N2H4 adsorbed on Ru(10-15) precovered with 2.2 tmm per nm², 1.35 nm² cell, tmm: trimethylenemethane by rev-vdW-DF2 (remark: the layer rearranges into a lower form than its reference; the layer has a lower arrangement that the search missed; the search may have missed a lower arrangement of the layer) => shortest N–Ru bond length between adsorbate and surface 2.20 angstrom, longest N-H bond length in the adsorbate 1.04 angstrom, internal N-N bond length of the adsorbate 1.46 angstrom